[G0W0 from r2SCAN] Sc3HfN4 (Pm-3m) (remark: a lower bound): hot-hole lifetime at 2 eV (G0W0) = 32.9 fs, inelastic mean free path (IMFP) of 2 eV holes from G₀W₀ = 14.9 nm
[G0W0 from r2SCAN] Cu3AlTe4 (Pmn21), start: r²SCAN: hot-hole lifetime at 2 eV (G0W0) = 1.9 fs, inelastic mean free path (IMFP) of 2 eV holes from G₀W₀ = 0.2 nm, electron λ_inel (5 eV, G₀W₀) = 0.8 nm